trigonal Cd$_4$Zn$_4$S$_7$Se (space group No. 156), Ga$_\text{Zn}$ defect (site 3 of 4), 1-in-12 replacement by r2SCAN -> calculated width of the largest electronic gap close to E$_F$ 1.381 eV, calculated electronic gap between occupied and empty levels 0.000 eV
SnGe3S2Te2 (space group Pm), P substituting for S (5-fold site), 1 in 8 by LDA (remark: doubtful: it includes the strain energy of another functional's geometry) -> substitutional energy 1.00 eV
Mn2Ga5 (space group P4/mbm), (100) surface, 8.7 Å film by LDA -> work function Φ 4.29 eV
tetragonal AgSn$_5$Sb$_4$ (space group No. 139) by r2SCAN -> ΔH$_f$ 0.09 eV atom⁻¹
monoclinic Ni$_3$Bi$_2$Te$_2$ (space group No. 12) by PET-OMat-S (machine-learned potential) -> shear modulus (VRH average) 30.22 GPa, aggregate Young's modulus Y (VRH) 79.85 GPa, Voigt-Reuss-Hill Poisson ratio ν$_{VRH}$ 0.321, polycrystalline P-wave velocity 3.470 km s⁻¹, transverse acoustic velocity v$_T$ in polycrystalline form 1.780 km s⁻¹, elastic-constant Debye temperature T$_D$ 214.7 K
NiAl$_5$, thin (110)-oriented layer, ≈8-Å-thick layer by MS-B86bl -> average DOS within approximately ±0.2 eV of the Fermi level 0.440 states/eV per atom
Co6GaAl5 (space group Cmmm) by PBEsol -> wavenumber of the lowest-lying optical phonon at the Brillouin zone centre (negative if imaginary) 148.2 1/cm
InAlBP3 (space group Imm2), (010) surface, 5.5 Å film by r2SCAN -> γ$_{surf}$ 0.92 J/m^2
SrMgAgSn2 (space group I-4m2), (100) surface, 11.5 Å film by HSE06 (remark: doubtful: it includes the strain energy of another functional's geometry) -> γ$_{surf}$ 0.80 J/m^2
tetragonal Ru$_3$RhAl$_4$ (space group No. 123) by SOGGA (remark: doubtful: it includes the strain energy of another functional's geometry) -> ΔH$_f$ -0.75 eV atom⁻¹
monoclinic Ta$_2$PdS$_6$ (space group No. 12) by r²SCAN+rVV10 -> average DOS within approximately ±0.4 eV of the Fermi level 0.100 states/eV per atom
tetragonal Ba$_2$Cu$_4$SnSb$_3$ (space group No. 115) by r2SCAN -> average DOS within approximately ±0.4 eV of the Fermi level 0.324 states/eV per atom